First-principles data

- ZrS [P4/nmm], Cl substituting for S, 1 in 16: LDA (remark: doubtful: it includes the strain energy of another functional's geometry) ΔE_sub 1.46 eV
- hexagonal gallium(III) sulfide, B_Ga (site 2 of 2), 1 of 12 replaced: HSE06 ΔE_sub 1.36 eV
- TaW3 [P4/mmm], Sc substituting for Ta, 1 in 8: N12 (remark: doubtful: it includes the strain energy of another functional's geometry) ΔE_sub 1.26 eV
- Pd₉CuZn₂ [No. 123], Al_Zn, 1 of 8 replaced: PET-OMAD-S (machine-learned potential) ΔE_sub -1.32 eV
- Ga₂Al₂PAs₃ [No. 42], Si_As (site 1 of 2), 1 of 12 replaced: MACE-MPA-0+D3(BJ) (machine-learned potential) ΔE_sub 1.46 eV
- Ba₂Au₃SnSb₄ [No. 21], Sr_Ba, 1 of 6 replaced: SOGGA11 (remark: doubtful: it includes the strain energy of another functional's geometry) ΔE_sub 0.47 eV
- Ni₆GeTe₂ [No. 107], P_Te (8-fold site), 1 of 8 replaced: PET-MAD-S 1.6 (machine-learned potential) ΔE_sub -1.08 eV
- TiTaN [P3m1], O substituting for N, 1 in 9: PBEsol ΔE_sub -0.85 eV